{"compound": "MgCd3S4", "space_group": "P-43m", "method": "PBEsol", "calculated E_gap [eV]": 1.6}
{"compound": "ordered SbSeBr0.5Cl0.5", "space_group": "No. 6", "method": "PET-OMat-S+D3(BJ) (machine-learned potential)", "volume [Å³ per atom]": 29}
{"compound": "ordered Zn0.8Cd0.2S", "space_group": "No. 119", "method": "PBEsol", "E_f [eV/atom]": -0.8}
{"compound": "Sn3S2Se4", "space_group": "No. 156", "system": "+1% uniaxial strain along [0001], other dimensions held", "method": "SevenNet-l3i5+D3(BJ) (machine-learned potential)", "strain-induced change in total energy [meV per atom]": 0.186, "σ_uniaxial (tensile > 0) [GPa]": 0.232}
{"compound": "Al5Ga2Sb7", "space_group": "No. 160", "method": "r2SCAN", "mass density [g/cm3]": 4.562, "mean NN distance [Å]": 2.667, "cell parameter a [Å]": 4.362, "lattice constant c [Å]": 74.68, "mean Sb-site bond distance (CN = 4) [Å]": 2.670}
{"compound": "B19 PdTi", "method": "TM", "density of states within about 0.2 eV of the Fermi energy [states/eV per atom]": 1.171, "Fermi-surface average of vF [10⁵ m/s]": 3.040}
{"compound": "TlNaFr2F6", "space_group": "No. 225", "method": "LDA+SOC", "volume [Å³ per atom]": 17}
{"compound": "LiS8", "space_group": "No. 12", "method": "LDA", "density of states within about 0.4 eV of the Fermi energy [states/eV per atom]": 0.226}